Calculated properties

dissociation of adsorbed SiF₄ into SiF₃* and F* on Si-terminated t-WSi₂(112) (tetragonal) / rev-vdW-DF2 (remark: DFT didn't follow the whole path) / stretched Si-F bond length in the TS geometry (bond breaking): 1.84 Å / magnitude of the TS imaginary frequency with the slab atoms held fixed: 94 1/cm / Bader charge on the adsorbate in the transition state (net): -0.67 e / ZPE difference between transition state and initial state: -0.05 eV
decomposition SiFCH₃* → SiCH₃* + F* over Ni-terminated δ-Ni₂Si(100), indexed with b < a < c / rev-vdW-DF2 / stretched Si-F bond length in the TS geometry (bond breaking): 2.15 Å / magnitude of the TS imaginary frequency with the slab atoms held fixed: 168 1/cm / Bader charge on the adsorbate in the transition state (net): -0.09 e / ZPE difference between transition state and initial state: -0.02 eV
reaction SiF₃CH₃* → SiF₂CH₃* + F* on Ru/Si-terminated CsCl-type RuSi(110) / rev-vdW-DF2 / stretched Si-F bond length in the TS geometry (bond breaking): 2.03 Å / magnitude of the TS imaginary frequency with the slab atoms held fixed: 77 1/cm / Bader charge on the adsorbate in the transition state (net): -0.51 e / ZPE difference between transition state and initial state: -0.05 eV
F atom transfer from adsorbed SiF₄ to the Si-terminated NiSi₂(111) surface, leaving SiF₃* / rev-vdW-DF2 / stretched Si-F bond length in the TS geometry (bond breaking): 1.77 Å / magnitude of the TS imaginary frequency with the slab atoms held fixed: 76 1/cm / Bader charge on the adsorbate in the transition state (net): -0.50 e / ZPE difference between transition state and initial state: -0.04 eV
loss of one F atom from adsorbed SiF₃CH₃ to the surface, forming SiF₂CH₃* and F*, on Si-terminated TiSi₂ (C54) (111) / rev-vdW-DF2 / stretched Si-F bond length in the TS geometry (bond breaking): 1.77 Å / magnitude of the TS imaginary frequency with the slab atoms held fixed: 64 1/cm / Bader charge on the adsorbate in the transition state (net): -0.35 e / ZPE difference between transition state and initial state: -0.03 eV
the reaction SiF(CH3)2* → Si(CH3)2* + F* on Ir(111) / rev-vdW-DF2 / stretched Si-F bond length in the TS geometry (bond breaking): 2.42 Å / magnitude of the TS imaginary frequency with the slab atoms held fixed: 196 1/cm / Bader charge on the adsorbate in the transition state (net): 0.23 e / ZPE difference between transition state and initial state: -0.05 eV